crystal, system, functional, remark, energy of the pre-reaction complex relative to the gas-phase molecule and the bare glass [eV]
"amorphous SiOC (9 at.% C, no H, modeled as Si42C10O64)", "reaction Si-O + H2O → Si-OH + H-O of one molecule with one Si-O bond, for cleavage of one 1.67 Å bond selected for a low transition-state energy, where the attacked Si has 4 O neighbors and the departing O has 2 Si neighbors, with an Si–O–Si angle of 133°", r2SCAN+rVV10, not checked against measurements; the glass is a bond-switching model; other bonds change too, -0.85
borosilicate glass with an atomic ratio B:Si = 4:15 (modeled as Si30B8O72), "reaction Si-O + H2O → Si-OH + H-O of one molecule with one Si-O bond, one bond chosen as representative, 1.63 Å long, coordination 4 O at the attacked Si and 2 Si at the leaving O, angle at that O 140°", PBE0-D3(BJ) on r2SCAN+rVV10 geometries, not checked against measurements; the glass is a bond-switching model, -0.41
P2O5-SiO2 glass with an atomic ratio Si:P of 8:1 (model composition Si32P4O74), "reaction Si-O + H2O → Si-OH + H-O of one molecule with one Si-O bond, for cleavage of one 1.62 Å bond selected for a low transition-state energy, where the attacked Si has 4 O neighbors and the departing O has 2 Si neighbors, with an Si–O–Si angle of 132°", r2SCAN+rVV10, not checked against measurements; the glass is a bond-switching model, -0.63
organosilicate glass (SiCOH) with CH2 as a quarter of its bridges (modelled as Si32C16O48H32), "reaction Si-O + NH3 → Si-NH2 + H-O of one molecule with one Si-O bond, at one 1.64 Å bond picked as typical, with the attacked Si bonded to 2 O and 2 C, and the leaving O to 2 Si at an angle of 131° to the bond", PBE0-D3(BJ) on r2SCAN+rVV10 geometries, not checked against measurements; the glass is a bond-switching model, -0.26
a-SiO2 with OH:Si = 1:6 (Si36O75H6 cell), "reaction Si-O + NH3 → Si-NH2 + H-O of one molecule with one Si-O bond, one bond chosen as representative, 1.61 Å long, coordination 4 O at the attacked Si and 2 Si at the leaving O, angle at that O 134°", r2SCAN on r2SCAN+rVV10 geometries, not checked against measurements; the glass is a bond-switching model, -0.18
amorphous SiC:H with a hydrogen content of 42 at.% (simulation cell Si40C44H60), "reaction Si-H + H2O → Si-OH + H2 of one molecule with one Si-H bond, at one 1.49 Å bond selected for a low transition-state energy, attacked Si coordinated by H (1.49 Å) and three C (1.86, 1.90 and 1.92 Å), leaving H by 1 Si", r2SCAN on r2SCAN+rVV10 geometries, not checked against measurements; the glass is a bond-switching model, -0.24
a-Si:H with 10 at.% H (H12Si108 model), "reaction Si-Si + H2 → Si-H + H-Si of one molecule with one Si-Si bond, at a 2.36 Å bond chosen as representative, where the Si under attack is bound to 4 Si and the departing Si to 4 Si, the latter's back bonds at 88°, 102° and 111° to the bond", PBE0-D3(BJ) on r2SCAN+rVV10 geometries, not checked against measurements; a learned potential made the glass; some cells of the glass have a lower form, 0.28
borophosphosilicate glass with three B and two P to 14 Si (modelled as Si28B6P4O75), "reaction B-O + H2O → B-OH + H-O of one molecule with one B-O bond, at one 1.35 Å bond picked as typical, with the attacked B bonded to 3 O, and the leaving O to 1 B and 1 Si at an angle of 142° to the bond", r2SCAN on r2SCAN+rVV10 geometries, not checked against measurements; the glass is a bond-switching model, -0.38